Simulation summary

Q: What does DFT-r2SCAN give for Mn6Co5Ir (Immm, orthorhombic)?
A: The density of states at the Fermi level with spin-orbit coupling is 0.72 per eV per atom and the binding energy per atom relative to free atoms (SOC included) is 4.25 eV atom⁻¹.

Q: What does DFT-r2SCAN give for YMg3Sn6 (P2_1/m, monoclinic)?
A: The density of states at the Fermi level with spin-orbit coupling is 0.36 per eV per atom.

Task: estimate the DFT-r2SCAN result for Tl2Pd2US4 (C2/m, monoclinic).
Answer: density of states at the Fermi level with spin-orbit coupling 0.21 per eV per atom

Q: What does DFT-r2SCAN give for Ta2IrPd6 (C2/m)?
A: The density of states at the Fermi level with spin-orbit coupling is 0.54 per eV per atom.

Task: estimate the DFT-r2SCAN result for HfNbSb (I4/mmm, tetragonal).
Answer: density of states at the Fermi level with spin-orbit coupling 0.51 per eV per atom

Q: What does DFT-r2SCAN give for Sr2Ir3In5 (Cmc2_1, orthorhombic)?
A: The density of states at the Fermi level with spin-orbit coupling is 0.50 per eV per atom.

Task: estimate the DFT-r2SCAN result for CaPt2Si2 (I4/mmm, tetragonal).
Answer: density of states at the Fermi level with spin-orbit coupling 0.38 per eV per atom and binding energy per atom relative to free atoms (SOC included) 5.26 eV atom⁻¹

Q: What does r2SCAN+rVV10 give for MgGaTe3 (P21/m)?
A: The density of states at the Fermi level with spin-orbit coupling is 0.17 per eV per atom.

Q: What does DFT-r2SCAN give for Ra2SrPaO6 (C2/m)?
A: The density of states at the Fermi level with spin-orbit coupling is 0.53 per eV per atom.

Q: What does DFT-r2SCAN give for YScRuIr (F-43m, cubic)?
A: The density of states at the Fermi level with spin-orbit coupling is 0.44 per eV per atom and the binding energy per atom relative to free atoms (SOC included) is 5.85 eV atom⁻¹.

Q: What does DFT-r2SCAN give for CaLaPt2 (Fm-3m, cubic)?
A: The density of states at the Fermi level with spin-orbit coupling is 0.45 per eV per atom and the binding energy per atom relative to free atoms (SOC included) is 5.09 eV atom⁻¹.

Q: What does DFT-r2SCAN give for Sc3TaIr4 (I4/mmm)?
A: The density of states at the Fermi level with spin-orbit coupling is 0.59 per eV per atom and the binding energy per atom relative to free atoms (SOC included) is 6.56 eV atom⁻¹.

Q: What does DFT-r2SCAN give for Hf3Zn2 (P4/mmm, tetragonal)?
A: The density of states at the Fermi level with spin-orbit coupling is 0.50 per eV per atom and the binding energy per atom relative to free atoms (SOC included) is 4.39 eV atom⁻¹.

Q: What does DFT-r2SCAN give for CuAu14Si (Amm2)?
A: The density of states at the Fermi level with spin-orbit coupling is 0.30 per eV per atom.

Task: estimate the r2SCAN+rVV10 result for FrNaIn2Bi2 (P-3m1, trigonal).
Answer: density of states at the Fermi level with spin-orbit coupling 0.22 per eV per atom

Q: What does DFT-r2SCAN give for ZrPtSb (Pnma, orthorhombic)?
A: The density of states at the Fermi level with spin-orbit coupling is 0.70 per eV per atom.

Task: estimate the DFT-r2SCAN result for ZrCoPtZn (F-43m).
Answer: density of states at the Fermi level with spin-orbit coupling 0.31 per eV per atom and binding energy per atom relative to free atoms (SOC included) 4.83 eV atom⁻¹

Q: What does DFT-r2SCAN give for La2NiPt3Al4 (P-4m2, tetragonal)?
A: The density of states at the Fermi level with spin-orbit coupling is 0.69 per eV per atom and the binding energy per atom relative to free atoms (SOC included) is 5.25 eV atom⁻¹.

Q: What does DFT-r2SCAN give for Hf6IrIn2 (P-62m)?
A: The density of states at the Fermi level with spin-orbit coupling is 0.87 per eV per atom.

Q: What does DFT-r2SCAN give for ZrCoPt2 (P4/mmm)?
A: The density of states at the Fermi level with spin-orbit coupling is 0.25 per eV per atom and the binding energy per atom relative to free atoms (SOC included) is 5.93 eV atom⁻¹.

Q: What does DFT-r2SCAN give for Ni2Ir (I4/mmm)?
A: The density of states at the Fermi level with spin-orbit coupling is 1.10 per eV per atom and the binding energy per atom relative to free atoms (SOC included) is 5.12 eV atom⁻¹.

Task: estimate the DFT-r2SCAN result for TaNb2W8 (C2/m, monoclinic).
Answer: density of states at the Fermi level with spin-orbit coupling 0.38 per eV per atom and binding energy per atom relative to free atoms (SOC included) 7.42 eV atom⁻¹

Task: estimate the DFT-r2SCAN result for La2MgAg3Sn4 (P-4m2).
Answer: density of states at the Fermi level with spin-orbit coupling 0.32 per eV per atom

Q: What does DFT-r2SCAN give for ordered TaW0.5Mo1.5 (Cmmm, orthorhombic)?
A: The density of states at the Fermi level with spin-orbit coupling is 0.45 per eV per atom.

Q: What does DFT-r2SCAN give for MgCuAu6 (P4/mmm, tetragonal)?
A: The density of states at the Fermi level with spin-orbit coupling is 0.32 per eV per atom.

Task: estimate the DFT-r2SCAN result for TiRhPtAl (I-4m2, tetragonal).
Answer: density of states at the Fermi level with spin-orbit coupling 0.22 per eV per atom and binding energy per atom relative to free atoms (SOC included) 5.72 eV atom⁻¹

Q: What does r2SCAN+rVV10 give for La4SnTeSe2 (Imma, orthorhombic)?
A: The density of states at the Fermi level with spin-orbit coupling is 0.40 per eV per atom.

Task: estimate the DFT-r2SCAN result for Am2(CN2)3 (C2/m, monoclinic).
Answer: density of states at the Fermi level with spin-orbit coupling 0.35 per eV per atom

Q: What does DFT-r2SCAN give for AuAlSn (C2/m, monoclinic)?
A: The density of states at the Fermi level with spin-orbit coupling is 0.29 per eV per atom.

Q: What does DFT-r2SCAN give for WRhPt3 (C2/c, monoclinic)?
A: The density of states at the Fermi level with spin-orbit coupling is 0.86 per eV per atom and the binding energy per atom relative to free atoms (SOC included) is 5.89 eV atom⁻¹.

Q: What does DFT-r2SCAN give for OsSi (Pm-3m, cubic)?
A: The density of states at the Fermi level with spin-orbit coupling is 0.12 per eV per atom and the binding energy per atom relative to free atoms (SOC included) is 6.54 eV atom⁻¹.

Q: What does DFT-r2SCAN give for Ni5Pt4 (C2/m, monoclinic)?
A: The density of states at the Fermi level with spin-orbit coupling is 1.07 per eV per atom and the binding energy per atom relative to free atoms (SOC included) is 4.91 eV atom⁻¹.